DFT results

Formula, Symmetry, System, Theory, Remark, Result
Tb₂Ni₂Zn, No. 71, -, DFT (r2SCAN), 4f levels left out, calculated E_g 0.00 eV
Hf₂Ru₄SnSi, No. 123, -, DFT (r2SCAN), -, net magnetization 0.00 μB/atom
Li₂TeO₄, No. 91, O-site F, the study of a defect in HSE06 (on r2SCAN's structures), -, defect acceptor charge transition level (CTL) relative to E_V from the HSE06 hybrid functional 3.15 eV; HSE06 depth of the defect's deepest level from the nearer band edge 1.27 eV; dopant donor level below the CBM (HSE06) 1.27 eV
Na₂NbIO₇, No. 74, -, DFT (r2SCAN), -, cell volume per atom 12.8 Å^3/atom
MgNi2O3, Fm-3m, -, hybrid DFT (HSE06), the magnetic order is undecided, largest site-resolved magnetic moment 1.70 Bohr magnetons; J_s 0.28 T; ferromagnetic stabilization energy relative to the lowest competing magnetic order -60 meV per magnetic atom
Cd₅(SH)₂S₃BrCl, No. 31, start: r²SCAN, G0W0@r2SCAN, -, smallest direct energy gap from single-shot GW with r²SCAN orbitals and eigenvalues 3.03 eV; r2SCAN-based G0W0 direct–fundamental gap difference 0.00 eV
TiSn₃, No. 136, (111) slab, DFT (r2SCAN), "on (111), next to Ti", "energy barrier for NH₃ dissociation from the molecularly adsorbed state (r²SCAN) 1.01 eV; r²SCAN transition state energy for dissociative chemisorption of NH₃ -0.26 eV; adsorption energy ΔE_ads of NH₃ dissociated into neighboring fragments, calculated with r2SCAN -0.94 eV"
PdGe₆₄, No. 166, -, DFT (r2SCAN), -, bulk modulus B_0 70 GPa
Mg₂Mn₃O₈, No. 212, -, hybrid DFT (HSE06), the magnetic order is undecided, largest site-resolved magnetic moment 2.52 Bohr magnetons; J_s 0.25 T; ferromagnetic stabilization energy relative to the lowest competing magnetic order -0.1 meV per magnetic atom
CaThB₄C₄, No. 128, (001) slab, DFT (r2SCAN), "on (001), with the saddle 0.08 eV below the gas", ΔE‡_diss from CH₄(g) (r²SCAN) 0.00 eV
Ag₂AlO₂, No. 164, -, DFT (r2SCAN), -, cell volume per atom 12.3 Å^3/atom
Ca₄Ta₂O₉, No. 165, -, DFT (r2SCAN), -, mass density 5.48 g/cm3; decomposition energy ΔE_d (compound minus competing phases) 16 meV per atom; energy of cohesion 6.65 eV per atom
FeRuGe3, P-4c2, (112) surface, "PET-MAD, on structures that it relaxed and DFT didn't", "on (112), next to Fe", "H₂ dissociation barrier from the adsorbed state, with energies and relaxed structures from a machine-learned interatomic potential 0.23 eV; transition-state energy E_TS for dissociative adsorption of H₂ (ML force field for both relaxation and energies) -0.66 eV"
Ca₂Y₂HfSi₃O₁₃, No. 11, -, DFT (r2SCAN), -, net magnetization 0.00 μB/atom
Ca₁₂Cr₁₁TaO₄₈, No. 21, -, r2SCAN+U, -, cell volume per atom 13.8 Å^3/atom
InClF₂, No. 74, (010) slab, "HSE06, as a correction to r2SCAN+rVV10", about 0.5 eV more on a face of like energy, ionization energy I from DFT-HSE06 9.20 eV; electron affinity (EA) from the HSE06 hybrid functional 6.02 eV